Simulation summary

Crystal; Symmetry; Theory; Atomic volume [Å³/atom]
SbPTe₃; No. 12; rev-vdW-DF2; 30.0